A (0001) slab of Rh-Cu-Zn compound Rh2Cu2Zn3 (R-3m) (film thickness 18.1 Å) was studied in HSE, where its computed band-gap energy equals 0.00 eV.
A (110) slab of Sc-V-Ru compound Sc3VRu4 (P4/mmm) (film thickness 8.8 Å) was studied in HSE, where its electronic density of states near the Fermi level (within about 0.2 eV) equals 0.546 states/eV per atom.
the Mn-Fe-Co compound Mn2Fe4Co (R3m) was studied in GGA-PBEsol (remark: doubtful), where its total magnetic moment per atom equals 0.46 μB/atom.
Fe replacing Sn in Sn2Si3C2Ge3 (C2) (1 of 6 replaced) was studied in r2SCAN+rVV10, where its total magnetization of the cell equals 2 μB and its largest local magnetic moment (spin contribution) equals 2.459 μB.
Within AM05, a neutral Ni interstitial in ZrNiSi (Pnma) (24-atom cell) (remark: doubtful: the average over energy may be far from the value at the Fermi level itself, and can even change the other way) is found to have an electronic density of states near the Fermi level (within about 0.4 eV) of 0.533 states/eV per atom.
Within TM, a (010) slab of palladium bismuth arsenide (Pd4BiAs3) (Imm2) (film thickness 12.0 Å) is found to have a computed band-gap energy of 0.00 eV.
Within r²SCAN, the neutral C interstitial in Ag-Al-Sn compound Ag9Al2Sn (P4/mmm) (calculated in a cell of 24 atoms) is found to have a greatest distance moved by any host atom of 0.280 Å.
A (10-10)-oriented film of Y-Mn-Sn compound Y6MnSn2 (slab thickness of about 14 Å, surface indexed in the ordered cell) was studied in GGA-PBEsol, where its a equals 4.278 Å, its lattice parameter b equals 8.058 Å, its average nearest-neighbour interatomic distance equals 3.017 Å and its vertical distance between the top and bottom atoms equals 12.11 Å.
Within HSE, a (010) slab of potassium cyanide (KCN) (Cc) (film thickness 4.4 Å) is found to have a computed minimum direct band gap of 7.029 eV.
Sb replacing Sn (site 1 of 3) in La-Pd-Zn-Sn compound La2Pd3ZnSn4 (C222) (1 of 12 replaced) was studied in r²SCAN, where its substitution energy equals 0.05 eV.
Within GGA-PBEsol, Cd replacing Sb in hafnium titanium bismuth antimonide (Hf2Ti2BiSb) (I4mm) (1 of 5 replaced) is found to have a substitution energy of 1.90 eV.
A neutral Ca vacancy in Ca-Ag-In compound Ca2AgIn5 (I4/mmm) (calculated in a cell of 32 atoms) was studied in DFT-LDA, where its electronic density of states near the Fermi level (within about 0.4 eV) equals 0.502 states/eV per atom.